Computed values

Crystal & Symmetry & System & Theory & Number of vacant Ga sites left & Number of vacant P sites left & Number of atoms left out of place (interstitial, shifted or on another element's site) & Number of atoms that took a like atom's site & Final distance of the struck atom from its site [Å] \\
\hline
GaP & F$\bar{4}$3m, #216 & knocked-on gallium atom, bonded to 4 P, 144-atom cell at 0 K, kicked about 3° off [111], 3° from pointing at a bonded neighbour, on a line that passes 0.1 Å from the P atom 2.4 Å ahead, one trajectory after a recoil of 14.3 eV & r2SCAN molecular dynamics & 0.00 & 1 & 2 & 0.00 & 0.5 \\